Computed values

clean Si(111)(2×2), adatom–rest-atom model, In atom (in CH3In; bonded to C, and to 2 Si of the surface) of reacted InMe3 (split into CH3In (on Si) and 2 × CH3 (on Si)), surface coverage 0.65 nm⁻² by r2SCAN+rVV10 (remark: the real surface's full reconstruction is left out; other products may be lower) → d_In-C 2.17 Å, minimum adsorbate–substrate bond length d(In–Si) 2.59 Å, longest adsorbate–surface In–Si bond 2.66 Å, height h above the top non-H atom of the adsorbate-free slab 1.2 Å